DFT results

Q: What does HSE06 give for interstitial O in amorphous Ga-Zn oxide (Ga:Zn = 2:1) (at a site where it rests at charge 0 as a peroxide ion, with O bonded to Ga at 1.86 Å, Ga at 1.92 Å, and O bonded to Ga at 2.04 Å, Zn at 2.11 Å) (remark: a learned potential made the glass; not checked against measurements, and a related check on crystals missed; a single hole may be bound too weakly; one site in one model; a lower form of another sort isn't counted)?
A: The effective correlation energy U is -0.60 eV.